First-principles data

Q: What does DFT-r2SCAN give for N substituting for P neighboring a vacancy on the P sublattice in GaP (charge state -1)?
A: The Bader charge of Ga (one atom 0.9 Å from the defect's centre) is 0.69 e, the Bader charge of Ga (one atom 2.5 Å from the defect's centre) is 0.56 e, the Bader charge of Ga (one atom 2.7 Å from the defect's centre) is 0.97 e, the Bader charge of Ga (one atom 2.9 Å from the defect's centre) is 0.96 e, the Bader charge of Ga (one atom 3.0 Å from the defect's centre) is 0.56 e and the Bader charge of P (one atom 3.0 Å from the defect's centre) is -0.80 e.

Q: What does r²SCAN on r²SCAN+rVV10 geometries give for a surface Ga atom (bonded to 3 N, and to O of the adsorbate; level with the adsorbate-free surface's top heavy atom) beside intact adsorbed O2 on pristine GaN(101̄0) (adsorption density 1.01 nm⁻²)?
A: The Bader charge of Ga (ground state) is 1.68 e and the Bader charge of Ga (with the core hole, counting its charge) is 2.00 e.

Task: estimate the r²SCAN on r²SCAN+rVV10 geometries result for a Ga atom (bonded to 3 Cl, and to O of the surface) of intact adsorbed Ga2Cl6 on α-cristobalite SiO₂ (101) with silanol number αOH = 4.9 nm⁻² (single silanols) (adsorption density 0.61 nm⁻²) (remark: partly dissociated, with a bond stretched by over 18%).
Answer: Bader charge of Ga (ground state) 1.67 e, Bader charge of Ga (with the core hole, counting its charge) 1.98 e and adsorbate's gain of Bader electrons with the core hole (which overstates the charge transfer) 0.12